Cu5Sn (R32) by GGA-PBEsol -> lowest optical phonon at the zone centre (negative if imaginary) 79.71 cm⁻¹
ordered Ba0.5Sr0.5O2 (Cmmm), (100) biaxial strain, ε∥ = +1%, ε⊥ = 0 by r2SCAN+D4 -> energy relative to the unstrained cell 1.810 meV/atom, mean in-plane stress, positive in tension 1.836 GPa
In3BP3Sb (Amm2) by WC -> calculated smallest direct gap 0.215 eV
RuCuAl (Cmcm) by MACE-MPA-0 (machine-learned potential) -> lowest optical phonon at the zone centre (negative if imaginary) -56.54 cm⁻¹
Hf2Zr2CN3 (Pmmm) by GGA-PBEsol -> bulk modulus 271 GPa
SnPb4SeTe4 (C2/m) by PET-OMat-S (machine-learned potential) -> bulk modulus 39 GPa
Na2BiSbSe4 (P2/m) by MACE-MPA-0 (machine-learned potential) -> lowest optical phonon at the zone centre (negative if imaginary) 28.20 cm⁻¹
Sc2YAl3N6 (P3m1) by GGA-PBEsol (remark: without LO-TO splitting) -> highest zone-center phonon frequency 721 cm-1
Ca2ZnO2ClBr (I4mm) by r²SCAN -> hole mass (harmonic mean over directions) 0.714 m_e
antiperovskite Ti3AlC by GAM -> density of states within about 0.2 eV of the Fermi level 0.607 states/eV per atom
SnMgSe2 (P63mc), +1.6% uniaxial strain along [1-100], other dimensions held by DD-PBE0 -> calculated band gap 1.6 eV
CaPdCuGa2 (I-4m2) by r²SCAN -> volume 18 Å³/atom
Sr2CdI6 (C2/m) by rVV10 -> lowest optical phonon at the zone centre (negative if imaginary) 13.61 cm⁻¹
HfZr2SiO8 (I-42m), at 10 GPa by r²SCAN -> change in volume -3.878 %
ordered In0.5Al0.5S (C2/c) by GGA-PBEsol -> transverse speed of sound in a polycrystal 1.751 km/s, elastic Debye temperature 203.7 K
ordered Sn0.5Ge0.5O2 (I-4m2), (001) in-plane biaxial strain of +1% by AM05 -> calculated smallest direct gap 1.963 eV
CdMoF6 (R-3), in the ZnMoF6 lattice by GGA-PBEsol (remark: without LO-TO splitting) -> highest zone-center phonon frequency 618 cm-1
Nb4Ni4SiGe3 (I4mm), +1.5% strain along [110], no Poisson relaxation by HSE06 -> calculated band gap 0.0 eV
RbBa2SbO (P4/mmm) by SCAN -> calculated band gap 0.5 eV
Mg2Cd2S3Te (Cmmm) by HSE06 -> bulk modulus 71 GPa
Hf3Se5Te (P3m1) by LDA -> calculated band gap 0.0 eV
NbWAl (I4mm), in the VWAl lattice by HSE06 -> calculated band gap 0.0 eV
MgZnSeS (P1) by GGA-PBEsol -> lowest optical phonon at the zone centre (negative if imaginary) 54.01 cm⁻¹, mean electronic relative permittivity 5.886, long-wavelength refractive index (mean over directions) 2.426
Ta3Ti3Ge2Si (P-62m) by LDA -> density of states within about 0.2 eV of the Fermi level 0.786 states/eV per atom